DFT results

## TiCl$_{4}$ on fluorinated bixbyite In$_{2}$O$_{3}$(111) (10.1 F/nm²), not dissociated, surface concentration 0.56E14 cm-2
r2SCAN+rVV10 results
remark: distant slab atoms move, so it may depend on the cell's size; one of several forms of this termination; at best metastable, as a reacted form is lower in r2SCAN+rVV10; a bond of the surface opens
shortest bond from adsorbate Cl to surface In: 2.51 angstrom
shortest bond from adsorbate Ti to surface F: 1.84 angstrom
largest Δr(Ti–Cl) upon adsorption: 0.321 angstrom

## Si$_{2}$Cl$_{6}$ on unpassivated InP(110), not dissociated, surface concentration 0.68E14 cm-2
r2SCAN+rVV10 results
remark: at best metastable, as a reacted form is lower in r2SCAN+rVV10
shortest bond from adsorbate Cl to surface In: 2.77 angstrom
shortest bond from adsorbate Si to surface P: 2.26 angstrom
largest Δr(Si–Cl) upon adsorption: 0.250 angstrom
largest change in d(Si–Si) from the free to the adsorbed molecule: 0.106 angstrom

## AlCl3 adsorbed at the bare (110) facet of InAs, molecular adsorption, coverage 0.64 nm⁻²
r2SCAN+rVV10 results
shortest bond from adsorbate Cl to surface In: 2.79 angstrom
shortest bond from adsorbate Al to surface As: 2.46 angstrom
largest Δr(Al–Cl) upon adsorption: 0.128 angstrom